Simulation summary

compound & symmetry & system & functional & M$_{tot}$ per cell [μB] & largest atomic spin magnetic moment [μB] \\
\hline
SrPb2F6 & Immm & neutral F vacancy (10-fold site), 36-atom cell & PBEsol+D3(BJ) & 1 & 0.259 \\